First-principles data

transition-state theory on PBEsol run on lone rhodium adatom at an A step on Rh(111) whose edge has cobalt in every second site (remark: the same calculation in r2SCAN+rVV10 missed its lab check on barriers; the added element's arrangement is assumed; the prefactor is assumed, and may be tenfold off) finished: single-path rate of adatom descent at the step via atomic exchange at 25 °C = 6.4e+08 s⁻¹, single-path rate of adatom descent at the step via atomic exchange at 100 °C = 3.3e+09 s⁻¹, single-path rate of adatom descent at the step via atomic exchange at 250 °C = 2.2e+10 s⁻¹, single-path rate of adatom descent at the step via atomic exchange at 400 °C = 6.2e+10 s⁻¹
harmonic transition-state theory on r²SCAN+rVV10//rev-vdW-DF2 run on the reaction NH2* + NH* → NH3* + N* on N/Ti-terminated TiN(100) (remark: the same calculation in rev-vdW-DF2 missed its lab check on barriers; a lower minimum than the products' lies just after the saddle) finished: log10 of the reverse rate constant in s⁻¹ at 300 °C, per site at unit coverages = 12.0
r²SCAN ΔSCF run on quartz (O2Si) [P3_221], Si vacancy defect (Vac_{Si}), charge -4, atom: Si with 5 O at 1.66 to 1.85 Å and 1 Si at 2.50 Å, 1.8 Å from the defect (remark: such values missed their lab check; an unsure alignment; the frozen core may make Si's shifts 10 to 20% too large) finished: Si 2p XPS chemical shift relative to the defect-free host = -2.70 eV, Si 2p initial-state CLS vs. defect-free bulk = -2.40 eV
DFT-PBEsol run on B2 RuAl [Pm-3m], Sc on Ru's site (remark: not checked against measurements) finished: change in defect formation energy at -1.5% volumetric strain under hydrostatic deformation = 171 meV, change in defect formation energy at +1.5% volumetric strain under hydrostatic deformation = -170 meV, formation energy shift under -2% in-plane biaxial strain on (001) = 219 meV, formation energy shift under +2% in-plane biaxial strain on (001) = -254 meV, strain-induced shift in formation energy, uniaxial stress along [100], ε = -1% = 38 meV, strain-induced shift in formation energy, uniaxial stress along [100], ε = +1% = -43 meV
PBE0-D3(BJ)/SMD//B3LYP-D4 run on the aqueous cleavage of the Si-O bond of Si(CH3)(OH)2-OSiH3 (a cluster model of a low-k organosilicate) by water (helped by NH3), 3 further explicit waters, etchant at 1 mol/L, associative path (remark: this method missed its lab check) finished: largest free energy barrier at 25 °C measured from the reactants or any preceding minimum = 67.1 kJ/mol, per-bond log10 TST rate (rate in s⁻¹) for 1 M etchant at T = 25 °C = 1.0
LAK on r²SCAN geometries run on amorphous In-Ga-Zn-O (In:Ga:Zn = 2:1:3), Zn atom (bonded to 4 O; 2.39 Å from the defect) at an O vacancy (charge 0; the missing O was bonded to 1 In, 1 Ga and 2 Zn; nearest metals Zn at 1.7 Å, In at 1.7 Å, Ga at 2.0 Å, Zn at 2.4 Å and Zn at 3.5 Å) (remark: such values missed their lab check; a learned potential made the glass; it may ionize in a larger cell; includes a lasting rearrangement of the glass; the sign means little, as η is near 1) finished: ⁶⁷Zn quadrupole coupling constant (C_Q) = -16.7 MHz
PBEsol + Boltzmann transport with a constant mean free path run on BCl6Sc4 [Pbam], r2SCAN-optimized geometry with lattice parameters c < a < b (remark: the same calculation in r2SCAN missed its lab check; so anisotropic that a polycrystal's value can lie far from the mean) finished: ordinary Hall effect (OHE) coefficient in a weak a-axis magnetic field at 295 K (negative for electrons) = -14.4 ×10⁻¹⁰ m³/C, low-field ordinary Hall constant at 295 K for a field applied along the b direction (positive if hole-like) = -14.9 ×10⁻¹⁰ m³/C, ordinary part of the weak-field Hall coefficient at 295 K for H//c (RH < 0 if electron-like) = -63.8 ×10⁻¹⁰ m³/C, direction-averaged initial slope dρ_H/dB of the ordinary Hall resistivity at 295 K (negative if electron-like) = -31.0 ×10⁻¹⁰ m³/C
DFT-HSE06 run on monoclinic HfO2, C-F pair (C_{O}–F_{i}), charge 0, spin 1/2, on the O site with 3 Hf at a mean 2.08 Å, about C1 symmetry, nucleus: Hf with 7 O at 2.09 to 2.27 Å and 1 C at 2.21 Å, 2.21 Å from the atom with the most spin (remark: a lower, rearranged state exists) finished: integrated spin magnetization in the atom's Voronoi volume = -0.013 electrons, local s-channel spin population (PAW-sphere projection) = -0.001 electrons, spin-up minus spin-down p occupation in the atom's PAW sphere = -0.001 electrons, d-projected spin magnetization within the atom's PAW sphere = -0.013 electrons
r²SCAN + transition-state theory run on single H trapped at an O vacancy in amorphous In–Ga–O with an In:Ga cation ratio of 2:1, averaged over sites (remark: a learned potential made the glass; not checked against measurements; in r2SCAN it would probably ionise first at some sites) finished: log10 rate constant (s⁻¹) at 100 °C for M–H → M′–H transfer over the lowest barrier, q = +1 = -9.9, log10 rate constant (s⁻¹) at 250 °C for M–H → M′–H transfer over the lowest barrier, q = +1 = -3.2, log10 rate constant (s⁻¹) at 400 °C for M–H → M′–H transfer over the lowest barrier, q = +1 = 0.5
ωB97M-V//ωB97X-D3(BJ) run on the gas-phase dissociative ionization e⁻ + tBuBr → tBu + Br⁺ + 2 e⁻, parent molecule: tert-butyl bromide finished: 0 K thermochemical limit for the reaction = 14.60 eV
LAK on r²SCAN geometries run on low-density non-crystalline InGaZnO4 (mass density 5.53 g/cm³), O atom (bonded to 2 In and 1 Ga; 3.24 Å from the defect) at an O vacancy holding one H (charge +1; as H on metal; the missing O was bonded to 2 In and 1 Ga; nearest metals In at 2.1 Å, In at 2.2 Å, Ga at 2.9 Å, Zn at 3.8 Å and Zn at 4.1 Å) (remark: such values missed their lab check; a learned potential made the glass) finished: ¹⁷O NMR quadrupolar coupling parameter C_Q = 5.16 MHz
r²SCAN+rVV10//rev-vdW-DF2 run on Ti(CH3NCH2)(N(CH3)2)Cl2 adsorbed on Al-terminated Al3Ti(110) (remark: the same calculation in rev-vdW-DF2 missed its lab check) finished: formation energy referenced to solid Ti and gas-phase CH4, NH3, HCl and H2 = -1.28 eV
ωB97M-V//ωB97X-D3(BJ) run on gas-phase dissociative electron attachment e⁻ + W(NtBu)(NMe2) → W(NMe2) + NtBu⁻ (remark: not checked against measurements; far from the other functionals; a ground state's spin is unsure) finished: 0 K thermochemical limit for the reaction = 4.83 eV
RPBE//rev-vdW-DF2 run on SiC(ads) → C(ads) + Si(ads) on Ru(0001) (remark: not checked against measurements) finished: ΔE of reaction with adsorbates at infinite separation = -0.24 eV
HSE06 on r²SCAN geometries run on amorphous Ga-Zn mixed oxide with a molar Ga-to-Zn ratio of 1:2, H atom (neighbours Ga at 1.68 Å (which has 3 O), Zn at 1.71 Å (3 O); nearest O at 2.71 and 2.84 Å) at an O vacancy holding one H (charge -1; as H on metal; the missing O was bonded to 2 Ga and 1 Zn; nearest metals Zn at 1.6 Å, Ga at 1.8 Å, Zn at 3.0 Å, Ga at 3.2 Å and Zn at 3.3 Å) (remark: such values missed their lab check, which had only other elements; a learned potential made the glass; metals trap two of the electrons, and in HSE06 such forms are almost never as stable as charge +1) finished: C_Q(²H) = 0.083 MHz, asymmetry parameter of the nuclear quadrupole interaction = 0.13
HSE06-D3(BJ)//r²SCAN+rVV10 run on clean Si0.75Ge0.25(001)-(2×1) surface, reaction GeH4(g) → GeH3* + H* (dissociative adsorption) at the two atoms of one dimer (bare Si and bare Si), cell cross-section 2.41 nm² parallel to the surface (remark: r2SCAN+rVV10 missed its lab check on barriers; one random arrangement of the alloy) finished: energy barrier measured from the adsorbed state = 0.54 eV, transition-state energy relative to the separated reactants = -0.15 eV, backward reaction barrier = 2.26 eV, energetic span of the reaction path (largest rise from any state to a later one) = 0.54 eV
r²SCAN ΔSCF on r²SCAN+rVV10 geometries run on pristine (0001) facet of α-phase Al2O3, surface Al atom (bonded to 3 O, and to Br of the adsorbate; 0.5 Å above the adsorbate-free surface's top heavy atom) beside reacted HBr (split into Br (on Al) and H (on O)), adsorbate coverage of 0.73 per nm² (remark: its lab check passed, but had no case like this; other products may be lower) finished: ΔBE(Al 2p3/2) vs. the substrate peak = 0.01 eV, ΔBE_initial(Al 2p3/2) vs. substrate peak = -0.25 eV, final-state contribution to the Al 2p3/2 core-level shift relative to the substrate peak = 0.26 eV
optB88-vdW//rev-vdW-DF2 run on conversion of one MoO2Cl2(g) with 3 CH3CH(CH3)OH(g) to Mo(s), releasing 3 CH3C(CH3)O(g), 2 HCl(g) and 2 H2O(g) (remark: this method missed its lab check, putting depositions too far uphill) finished: reaction energy from total electronic energies = 2.91 eV, Gibbs reaction energy at 200 °C, all gases at 1 bar each = 0.30 eV, Gibbs reaction energy at 300 °C, all gases at 1 bar each = -0.16 eV, Gibbs reaction energy at 400 °C, all gases at 1 bar each = -0.63 eV
optB88-vdW//r²SCAN+rVV10 run on cobalt (0001) with 100% of its fcc hollows filled by adsorbed H, reaction BuSH → SBu* + H* (by S-H scission; BuSH = butanethiol), cell footprint 0.84 nm² (remark: not checked against measurements) finished: ΔEr for forming the adsorbed products from the non-interacting reactants = 0.31 eV
binary-encounter-Bethe (BEB) theory on Hartree-Fock orbitals with an ωB97M-V threshold run on gaseous AlMe2(OCH2CF3), name: dimethyl(2,2,2-trifluoroethoxo)aluminium (remark: not checked against measurements) finished: maximum of the total ionization cross section σ_ion(E) for electron collisions = 15.8 Å², electron ionization (EI) cross-section peak energy = 89 eV
r²SCAN+rVV10 run on monoclinic P21/c Hf0.5Zr0.5O2 co-doped with Ge (3.12%) and Ti (3.12%) on the cation sublattice, fully relaxed Hf15Zr15GeTiO64 supercell, one special quasi-random structure finished: monoclinic angle = 99.0 deg, volume per cation site = 34.42 Å^3
CCSD(T)//ωB97X-D3(BJ) run on gas-phase dissociative ionization e⁻ + Si(NH2)(OMe) → Si(NH2)⁺ + OCH3 + 2 e⁻ (remark: not checked against measurements) finished: 0 K thermochemical limit for the reaction = 11.47 eV
B2GP-PLYP-D3(BJ)//ωB97X-D3(BJ) run on gas-phase dissociative ionization e⁻ + Rh(acac)(C2H4) → Rh(acac) + C2H4⁺ + 2 e⁻, acac: acetylacetonato (remark: not checked against measurements; a ground state's spin is unsure) finished: 0 K thermochemical limit for the reaction = 12.37 eV
r²SCAN+rVV10 run on P42/nmc-phase Hf0.5Zr0.5O2 with 3.12% La and 3.12% Al cation substitution, compensated by vacancies on 1.56% of the O sites, fully relaxed Hf15Zr15LaAlO63 supercell, one special quasi-random structure (remark: the tetragonal cell is distorted, and is tetragonal only on average; the cell is held, and may deform if free) finished: effective frequency of the polar phonons = 235 cm-1
rev-vdW-DF2//r²SCAN+rVV10 run on bare m-ZrO2(-111) surface, ligand transfer O* + NbCl5 → O-NbCl4* + Cl*, which hands Cl to a top Zr atom (originally bonded to 6 O), simulation cell with a 1.33 nm² cross-section parallel to the surface (remark: not checked against measurements; a higher saddle may lie on the way) finished: energy barrier from the adsorbed state = 0.38 eV, transition-state energy relative to the separated reactants = -2.49 eV, backward reaction barrier = 0.57 eV
r²SCAN + a Boltzmann size-effect model run on Al2CaZn2 [I4/mmm], (001) single crystal, in-plane transport perpendicular to [100], fully diffuse surface scattering (p = 0) (remark: not checked against measurements; its bulk resistivity comes from a calculation that missed its lab check) finished: line resistivity at 295 K (5 nm CD, aspect ratio 1) = 28.7 micro-ohm cm, line resistivity at 295 K (10 nm CD, aspect ratio 1) = 18.2 micro-ohm cm, line resistivity at 295 K (20 nm CD, aspect ratio 1) = 12.8 micro-ohm cm
ωB97M-V/SMD//B3LYP-D4 with no outer waters run on aqueous conversion of [Mg(NH2OH)(H2O)5]²⁺ (octahedral, singlet, ligand bound by 1 O on N, protonated at amine N) to [Mg(NH2OH)(H2O)5]²⁺ (octahedral, singlet, ligand bound by 1 amine N, protonated at O on N), ligand, in any protonation state: hydroxylamine (remark: not checked against measurements) finished: standard ΔG at 25 °C = -3.1 kJ/mol
DFT-r2SCAN run on Ge:Sb (Fd-3m, 3.12 at.% substitutional, N_Sb = 1.4×10²¹ cm⁻³), periodically repeated neutral dopants, lattice constants fixed at the undoped r2SCAN values, no SOC, L-point conduction band edge (remark: not checked against measurements; the sampled k-points may miss some valleys) finished: εF − εc = 0.505 eV
DFT-r2SCAN run on Cu [Fm-3m], Ti_Cu–Cl_Cu defect pair, 108-site supercell, 4.00 Å apart, on lattice sites 3.57 Å apart, sharing no host neighbours (remark: this method missed its lab check on indium's pairs in Cu and Ag) finished: E_bind (> 0 attractive, < 0 repulsive) = -0.160 eV
r²SCAN-D4//PBE0-D3(BJ) run on the gas-phase reaction Zr(MeCp)Br3 → Zr(MeCp)Br2 + Br (remark: not checked against measurements) finished: bond dissociation energy at 298 K (as an enthalpy) = 394.8 kJ/mol
r²SCAN+rVV10 run on cation-anion co-doped m-ZrO2 (P21/c), La on 3.12% of cation sites, F on 1.56% of anion sites, fully relaxed Zr31LaO63F supercell, one special quasi-random structure finished: average effective coordination number of F = 2.7, average bond length of F = 2.235 Å
ωB97M-V//ωB97X-D3(BJ) run on dissociative electron ionisation of an isolated Si(O)H(OH) molecule into SiH(OH)⁺, atomic oxygen and 2 outgoing electrons (remark: not checked against measurements) finished: 0 K thermochemical limit for the reaction = 14.92 eV